formula, space group, method, average volume per atom [Å³/atom]
MgSiAsP, I212121, DFT-PBEsol, 22
ordered Zn0.75Cd0.25Te, P-43m, bond-order (force field), 29
Cd2TeSe, Pmc21, PET-OMat-S (machine-learned potential), 33
EuGaAl2As, P3m1, DFT-PBEsol, 22
In4Al2P5As, Pm, PET-OMat-S+D3(BJ) (machine-learned potential), 24
MgAlInTiN4, P3m1, DFT-PBE, 12
ScGaO3, R3c, SevenNet-0 (machine-learned potential), 11
CoNiGeSi, Pmc2_1, DFT-PBE, 13